Computed values

ωB97M-V without VV10//ωB97X-D3(BJ) predicts that gaseous GeH2(SMe2) (name: (dimethyl sulfide)dihydridogermanium) has a dipole moment of 4.27 D. ωB97M-V without VV10//ωB97X-D3(BJ) gives gaseous Hf(SiH3)(OMe)3 (name: trimethoxo(silyl)hafnium) a dipole moment of 4.01 D. ωB97M-V without VV10//ωB97X-D3(BJ) predicts that gaseous benzotriazole has a dipole moment of 3.98 D and a mean static electronic polarizability volume α′ of 13.4 Å^3. rev-vdW-DF2 gives gaseous Ni(C12H28NP2SeTe)2 (C12H28NP2SeTe has SMILES CC(C)P(=[Se])(N=P([Te-])(C(C)C)C(C)C)C(C)C) (from the crystal with space group P-1, 1 formula unit per primitive cell) a dipole moment of 0.00 D, a lowest vibrational frequency in the harmonic approximation of 8 cm-1, an average Ni–Se bond length of 2.339 angstrom and an average Ni–Te bond length of 2.513 angstrom. PBE0-D3(BJ) gives gaseous PMe2I a dipole moment of 2.45 D, an energy of the highest occupied molecular orbital of -6.75 eV, a calculated HOMO–LUMO gap of 5.42 eV, a zero point energy of 200.0 kJ/mol, a S° at T = 298 K of 343 J/(mol K) and a harmonic vibrational frequency of the most intense IR band of 893 cm-1. scalar-relativistic r²SCAN gives an isolated pair of neutral Mg and Ca atoms (lowest electronic state found, positive if the Ca end is positive) a dipole at 0.9 Å internuclear separation of 2.89 D, a dipole at 1 Å internuclear separation of 2.62 D, a dipole at 1.1 Å internuclear separation of 4.16 D, a dipole at 1.2 Å internuclear separation of 4.41 D, a dipole at 1.3 Å internuclear separation of 4.51 D and a dipole at 1.4 Å internuclear separation of 4.66 D. ωB97M-V without VV10//ωB97X-D3(BJ) predicts that gaseous AsH2(tBu) (name: (tert-butyl)arsine) has a dipole moment of 1.03 D. rev-vdW-DF2 predicts that gaseous Ga(CH2tBu)(acac)(Me) (CH2tBu has SMILES CC(C)(C)[CH2-]) (from the crystal with space group P21/c, 4 formula units per primitive cell, hypothetical packing copied from the In analogue) has a dipole moment of 2.95 D, an average Ga–O bond length of 1.981 angstrom and an average Ga–C bond length of 1.972 angstrom. scalar-relativistic r²SCAN predicts that an isolated pair of neutral Ti and Ru atoms (lowest electronic state found, positive if the Ru end is positive) has a dipole at 0.25 Å internuclear separation of 2.87 D, a dipole at 0.3 Å internuclear separation of 0.63 D, a dipole at 0.35 Å internuclear separation of -0.19 D, a dipole at 0.4 Å internuclear separation of -1.77 D, a dipole at 0.45 Å internuclear separation of -3.94 D and a dipole at 0.5 Å internuclear separation of -4.84 D. scalar-relativistic r²SCAN gives an isolated neutral Au–Pb atom pair (lowest-lying state found, taken as positive with the positive pole at Pb) a dipole at 1 Å internuclear separation of 1.18 D, a dipole at 1.1 Å internuclear separation of 1.11 D, a dipole at 1.2 Å internuclear separation of 0.89 D, a dipole at 1.3 Å internuclear separation of 1.02 D, a dipole at 1.4 Å internuclear separation of 0.92 D and a dipole at 1.5 Å internuclear separation of 0.73 D. scalar-relativistic r²SCAN gives an isolated neutral F–Ba atom pair (lowest-lying state found, taken as positive with the positive pole at Ba) a dipole at 1.1 Å internuclear separation of -1.84 D, a dipole at 1.2 Å internuclear separation of -2.41 D, a dipole at 1.3 Å internuclear separation of -2.51 D, a dipole at 1.4 Å internuclear separation of -2.20 D, a dipole at 1.5 Å internuclear separation of -1.65 D and a dipole at 1.6 Å internuclear separation of -0.99 D. scalar-relativistic r²SCAN gives an isolated neutral Sr–Cs atom pair (lowest-lying state found, taken as positive with the positive pole at Cs) a dipole at 2.4 Å internuclear separation of 2.55 D, a dipole at 2.6 Å internuclear separation of 3.92 D, a dipole at 2.8 Å internuclear separation of 4.85 D, a dipole at 3 Å internuclear separation of 5.37 D, a dipole at 3.25 Å internuclear separation of 5.75 D and a dipole at 3.5 Å internuclear separation of 6.06 D. ωB97M-V without VV10//ωB97X-D3(BJ) predicts that gaseous Si(NMe2)(OEt) (name: (dimethylamido)(ethoxo)silicon) has a dipole moment of 0.71 D. scalar-relativistic r²SCAN predicts that an isolated neutral Nb–W atom pair (lowest-lying state found, taken as positive with the positive pole at W) has a dipole at 0.35 Å internuclear separation of -1.33 D, a dipole at 0.4 Å internuclear separation of -2.62 D, a dipole at 0.45 Å internuclear separation of 0.11 D, a dipole at 0.5 Å internuclear separation of -1.12 D, a dipole at 0.6 Å internuclear separation of -3.04 D and a dipole at 0.7 Å internuclear separation of -5.51 D. scalar-relativistic r²SCAN gives an isolated pair of neutral K and Pb atoms (lowest electronic state found, positive if the Pb end is positive) a dipole at 1.3 Å internuclear separation of -6.23 D, a dipole at 1.4 Å internuclear separation of -6.60 D, a dipole at 1.5 Å internuclear separation of -6.75 D, a dipole at 1.6 Å internuclear separation of -6.79 D, a dipole at 1.8 Å internuclear separation of -6.74 D and a dipole at 2 Å internuclear separation of -6.74 D. PBE0-D3(BJ) predicts that gaseous AlMeCl2(OMe2) has a dipole moment of 5.83 D, an energy of the highest occupied molecular orbital of -8.01 eV, a calculated HOMO–LUMO gap of 7.49 eV, a zero point energy of 319.9 kJ/mol, a S° at T = 298 K of 441 J/(mol K) and a harmonic vibrational frequency of the most intense IR band of 517 cm-1. ωB97M-V without VV10//ωB97X-D3(BJ) gives gaseous IrO2(OH)2 (name: dihydroxodioxoiridium) a dipole moment of 2.53 D. scalar-relativistic r²SCAN predicts that an isolated neutral Ga–Ag atom pair (lowest-lying state found, taken as positive with the positive pole at Ag) has a dipole at 2.2 Å internuclear separation of -0.51 D. ωB97M-V without VV10//ωB97X-D3(BJ) gives gaseous WO(NH2)2 (name: diamidooxotungsten) a dipole moment of 3.78 D. ωB97M-V without VV10//ωB97X-D3(BJ) gives gaseous WCl3Br (name: bromotrichlorotungsten) a dipole moment of 0.02 D. ωB97M-V without VV10//ωB97X-D3(BJ) gives gaseous OsCp (name: (cyclopentadienyl)osmium) (remark: a structure keeps a stray imaginary mode) a dipole moment of 2.67 D. PBE0-D3(BJ) gives gaseous SeHI a dipole moment of 0.77 D, an energy of the highest occupied molecular orbital of -6.76 eV, a calculated HOMO–LUMO gap of 3.98 eV, a zero point energy of 20.3 kJ/mol, a S° at T = 298 K of 283 J/(mol K) and a harmonic vibrational frequency of the most intense IR band of 714 cm-1. ωB97M-V without VV10//ωB97X-D3(BJ) predicts that gaseous MoOCl(NEtMe) (name: chloro(ethylmethylamido)oxomolybdenum) (remark: a ground state's spin is unsure) has a dipole moment of 4.47 D. scalar-relativistic r²SCAN predicts that an isolated pair of neutral Al and P atoms (lowest electronic state found, positive if the P end is positive) has a dipole at 0.4 Å internuclear separation of -0.37 D, a dipole at 0.45 Å internuclear separation of -2.45 D, a dipole at 0.5 Å internuclear separation of -0.58 D, a dipole at 0.6 Å internuclear separation of -0.66 D, a dipole at 0.7 Å internuclear separation of -0.76 D and a dipole at 0.8 Å internuclear separation of -0.80 D.